compound & case & functional & remark & quadrupole coupling C_Q of ¹¹⁵In [MHz] & field-gradient asymmetry η \\
\hline
amorphous In-Zn mixed oxide with a molar In-to-Zn ratio of 5:1 & In atom (neighbours O at 2.13, 2.17, 2.20, 2.34 and 2.42 Å; H at 1.80 Å; nearest metal In at 3.23 Å; 1.8 Å from the defect) at an O vacancy holding two H (charge 0; as two H on metals; the missing O was bonded to 3 In; nearest metals In at 2.0 Å, In at 2.3 Å, In at 2.5 Å, Zn at 2.9 Å and In at 3.4 Å) & r2SCAN & such values missed their lab check, which had only other elements; a learned potential made the glass & 335 & 0.48 \\